Simulation summary

HSE06+D3(BJ) predicts that the (010) surface of PbZnO2 [P21/m] (5.5 Å film) has a theoretical direct band gap of 3.799 eV.
HSE gives LaLuN2 [#123] (remark: doubtful: it includes the strain energy of another functional's geometry) an excess enthalpy over a mechanical mixture of Fm-3m LuN and Fm-3m LaN of 194.9 meV atom⁻¹.
MS2 gives a 2D sheet of GaSe [#187] (4L) an electron affinity of 3.84 eV. Measurements on GaSe (phase not stated) find an electron affinity of 3.35 eV.
rVV10 gives a sheet of AlN [P-6m2] (4 layers) a cleaving energy of 0.58 J m⁻².
optB86b-vdW predicts that a (100) slab of alpha-MoGe2 (12.6 Å thick layer) (remark: doubtful: it includes the strain energy of another functional's geometry) has a surface energy of 2.04 J m⁻².
GGA-PBEsol predicts that the neutral C interstitial (C_i) in ScTaH2 [#47] (cell size N_atoms = 32) has a DOS near EF (about ±0.4 eV) of 0.345 states/eV per atom.
PBE+D3 gives a (11-20) slab of Ga2O3 [#148] (5.1 Å thick layer) (remark: doubtful: it includes the strain energy of another functional's geometry) a surface energy of 1.23 J m⁻².
revPBE predicts that CrFeCoSi [#216] (remark: doubtful: it includes the strain energy of another functional's geometry) has a heat of formation of -0.20 eV/atom.
GGA-PBE gives a (001) slab of Fe2CoNi [#63] (6.2 Å thick layer) an avg. NN distance rNN of 2.422 Å, a z_max − z_min of the slab's atomic positions of 4.192 Å and a smallest interatomic separation of 2.357 Å.
HSE predicts that a 2D sheet of Sb2SeTe2 [#160] (2L) (remark: doubtful) has an electron affinity of 4.92 eV.
r²SCAN predicts that a (110) slab of AuIn [#123] (5.3 Å thick layer) (remark: doubtful: it includes the strain energy of another functional's geometry) has a surface energy of 0.47 J m⁻².
GGA-PBE gives a neutral H interstitial in Zn6S5Se [Cm] (24-atom cell, from the pure elements) a defect formation energy of 2.39 eV.
GGA-PBEsol gives Zr4CN3 [#221] a bulk elastic modulus of 263 GPa.
HSE06@PBE predicts that the (10-10) surface of wurtzite MgTe [P63mc] (15.8 Å film) has a theoretical direct band gap of 3.221 eV. In the lab, bulk MgTe (β, wurtzite, P63mc) shows a band gap of 3.49 eV (direct).
r²SCAN gives the neutral Si vacancy (V_Si) (site 1 of 2) in TiSi3O8 [#10] (vs. pure elements, 48 atoms/cell) (remark: doubtful: it includes the strain energy of another functional's geometry) a defect formation energy of 15.23 eV.
revPBE predicts that Li4TaBiNb2O12 [R3] has a cell volume per atom of 11.5 Å³/atom.
DFT-LDA predicts that the (11-20) surface of alpha-GeTe [R3m] (8.4 Å film) has a theoretical energy gap of 0.67 eV. In the lab, bulk GeTe (R3m) shows an optical gap of 0.5 eV.
PBEsol+D3(BJ) predicts that Zn3HgCd4Te8 [#5] has a theoretical energy gap of 0.73 eV.
r²SCAN gives a slab model of the (010) surface of IrPt (thickness ~8 Å, Ni replacing the outermost Ir atoms) a magnetic moment of 0.26 μB per atom.
r2SCAN+rVV10 predicts that a (11-20) slab of VWCN [#160] (6.0 Å thick layer) (remark: doubtful: it includes the strain energy of another functional's geometry) has a surface energy of 2.61 J m⁻².
SevenNet-0 (machine-learned potential) predicts that Na4Ta3NbO12 [Im-3m] has a cell volume per atom of 12.7 Å³/atom.
GGA-PBE gives PdPt3Se8 [#148] (remark: doubtful: it includes the strain energy of another functional's geometry) a heat of formation of -0.19 eV/atom.
GGA-PBE gives Nb3CN2 [#187] a lattice constant a of 2.991 Å and a unit-cell parameter c of 8.611 Å.
GGA-PBEsol gives Fe at the Pt position (Fe_Pt) (site 2 of 3) in Pt3PdSi4 [#6] (substituted fraction x = 1/12) a substitution energy E_sub of 0.06 eV.
GGA-PBE predicts that the (11-20) surface of ScGaN2 [P3m1] (10.2 Å film) has a surface energy of 1.26 J m⁻².
PET-OMAD-S+D3(BJ) (machine-learned potential) gives the (010) surface of Sb4Se3Te3 [C2/m] (4.2 Å film) a surface energy of 0.51 J m⁻².
vdW-DF-cx predicts that a 2D sheet of Sn2GeSe6 [#12] (2L) has an E_vac − E_VBM of 5.86 eV.
r2SCAN+SOC gives a (010) slab of LiAuAsCl [#59] (9.5 Å thick layer) (remark: doubtful: it includes the strain energy of another functional's geometry) a surface energy of 0.48 J m⁻².
rev-vdW-DF2 gives the neutral Mo vacancy (V_Mo) in WMoSe2Te2 [#187] (-0.75% biaxial strain in the (0001) plane of the ordered structure, 24-atom supercell) an average outward movement of the atoms coordinating the defect site of -0.035 Å and a greatest distance moved by any host atom of 0.038 Å.
GGA-PBEsol gives a (10-10) slab of Zr2NbN3 [#164] (5.6 Å thick layer) a work function φ of 3.24 eV.
GGA-PBEsol gives S at the N position (S_N) (site 4 of 4) in Ge3Si3N8 [#44] (substituted fraction x = 1/16) a theoretical largest energy gap near the Fermi level of 0.969 eV and a theoretical energy gap between occupied and unoccupied states of 0.000 eV.
GGA-PBE predicts that AlInP2 [#115] has a density of 3.610 g/cm^3, an avg. NN distance rNN of 2.442 Å, an average nearest-neighbor distance around Al (CN = 4) of 2.404 Å and an average nearest-neighbor distance around In (CN = 4) of 2.557 Å.